First-principles data

HgZn7SeTe7 (Pm, monoclinic), neutral Hg on the Zn site (HgZn) (site 2 of 7), 32-atom supercell, elemental reference states
functional: r2SCAN+SOC
remark: doubtful: it includes the strain energy of another functional's geometry
formation energy: 0.82 eV

palladium silicide(1 0 0) slab (P4/nmm, tetragonal), 9.3 Å thick
functional: DFT-r2SCAN
specific surface energy: 1.37 J m-2

La6Ge3I5 (P-1, triclinic), neutral La vacancy defect (VLa) (next to 4 Ge and 2 I), 28-atom host supercell
functional: DFT-PBEsol
average DOS within approximately ±0.4 eV of the Fermi level: 0.437 states/eV per atom

BaPdP (P213, cubic), substitutional B on the P site (BP), 1 out of 16
functional: OFR2
average DOS within approximately ±0.4 eV of the Fermi level: 0.428 states/eV per atom

ZrIn3(1 0 0) slab (I4/mmm, tetragonal), 10.6 Å thick
functional: DFT-r2SCAN
mean nearest-neighbour distance: 3.024 Å
distance between the top and bottom atomic planes of the slab: 8.767 Å
min. internuclear distance: 2.960 Å

NpOSe(1 0 0) slab (P4/nmm, tetragonal), 3.8 Å thick
functional: DFT-PBEsol
remark: doubtful
average DOS within approximately ±0.2 eV of the Fermi level: 2.242 states/eV per atom
spin polarization ratio near the Fermi energy: 100 %

ordered W0.5Mo0.5, (100)-oriented film, thickness of about 8 Å, with substitution of the outermost Mo by Ta
functional: DFT (LDA)
work function: 4.37 eV

RhGaO4 (I41md), (100) surface, 9.5 Å film
functional: HISS
work function: 7.98 eV

RuRh3, (100)-oriented film, thickness of about 8 Å, with substitution of the outermost Ru by Co
functional: AM05
magnetic moment: 0.33 Bohr magnetons per atom

PdNiSn4(0 1 0) slab (P21/c, monoclinic), 10.4 Å thick
functional: DFT-HSE06
remark: doubtful: the cells may differ in a second way, such as a distortion that only some of them made, so their differences needn't come from the stated change
average DOS within approximately ±0.2 eV of the Fermi level: 0.279 states/eV per atom

LaScNi2Sn2 (C2/m, monoclinic), neutral C interstitial defect (C_i), 24-atom supercell, elemental reference states
functional: DFT-HSE06
remark: doubtful: it includes the strain energy of another functional's geometry
formation energy: 1.93 eV

GeSbTe3, substitutional As on the Ge site (AsGe) in a sheet, doped with 25% arsenic
functional: HLE17
remark: doubtful
average DOS within approximately ±0.4 eV of the Fermi level: 0.542 states/eV per atom

MoGeSi (P4/nmm), (100) surface, 8.5 Å film
functional: HISS
calculated E_gap: 0.00 eV

La2AuAl7 (C222, orthorhombic)
functional: DFT-PBEsol
average DOS within approximately ±0.4 eV of the Fermi level: 0.366 states/eV per atom

Y7Pd2S2(0 1 0) slab (Imm2, orthorhombic), 7.4 Å thick
functional: DFT-r2SCAN
work function: 3.52 eV

MgCdRh8Zn4Ge2 (I4/mmm)
functional: DFT-PBEsol
mean atomic volume: 13.7 Å³/atom

Cu2O (Cmcm)
functional: r2SCAN+rVV10
calculated minimum direct energy gap: 1.267 eV
measured: Cu2O (Pn-3m): band gap 2.17 eV (0 K)

MnCoS2 (P-4m2, tetragonal), freestanding sheet, 1-layer-thick film
functional: r2SCAN+D3(BJ)
average DOS within approximately ±0.2 eV of the Fermi level: 0.557 states/eV per atom

TaMoN(1 0 1) slab (P4/nmm, tetragonal), 11.4 Å thick
functional: DFT-PBEsol
specific surface energy: 3.53 J m-2

SnHfNb2S8 (P2/m, monoclinic), neutral Sn on the Nb site (SnNb) (site 1 of 2), 24-atom supercell, elemental reference states
functional: r2SCAN+D3(BJ)
formation energy: 2.01 eV

Ba2MoO4 (I4/mmm), (001) surface, 20.2 Å film
functional: DFT-r2SCAN
average DOS within approximately ±0.2 eV of the Fermi level: 0.434 states/eV per atom

tetragonal iron disilicide, substitutional Ru on the Si site (RuSi), 1 out of 16
functional: DFT-r2SCAN
remark: doubtful: the result may have an error that comes from the set-up or the analysis
mean dopant-site bond length (CN = 5): 2.493 Å

TiTaAlN (P-6m2)
functional: DFT-HSE06
average DOS within approximately ±0.2 eV of the Fermi level: 0.320 states/eV per atom

Hf2TaS3Te3 (Cm, monoclinic), freestanding sheet, layer count 2
functional: rVV10
average DOS within approximately ±0.2 eV of the Fermi level: 0.448 states/eV per atom

YAP (yttrium orthoaluminate), (0 0 1)-oriented surface, 10.3 Å thick
functional: optB88-vdW
IP: 6.19 eV

TiNb5Mo6 (Immm), (001) surface, 20.3 Å film
functional: vdW-DF3-opt2
work function: 4.78 eV

BaMgAu(1 0 1) slab (P4/nmm, tetragonal), 4.0 Å thick
functional: DFT-HSE06
calculated E_gap: 0.00 eV

Ti2Rh6B(1 1 1) slab (Fm-3m, cubic), 13.5 Å thick
functional: DFT-HSE06
calculated E_gap: 0.00 eV

YIn3N4 (Pm-3m, cubic), substitutional C on the N site (CN) (next to 6 In), doped with 25% carbon
functional: DFT (LDA)
average DOS within approximately ±0.4 eV of the Fermi level: 0.395 states/eV per atom

KGaPo2 (I4/mcm), Pb substituting for Ga, 1 in 8
functional: DFT-r2SCAN
calculated gap between the highest occupied and lowest unoccupied levels: 0.000 eV

Mg4IrNiIn2 (P-6m2, hexagonal), substitutional Ag on the Mg site (AgMg) (next to 3 In, 3 Ir, 4 Mg and 1 Ni), 1 out of 16
functional: DFT-r2SCAN
lattice parameter a: 4.535 Å
unit-cell parameter c: 8.410 Å
mean dopant-site bond length (CN = 11): 2.867 Å
change in average atomic volume: -0.844 %

La2Zr2BiSb (Fmm2, orthorhombic)
functional: DFT-PBEsol
incompressibility: 75 GPa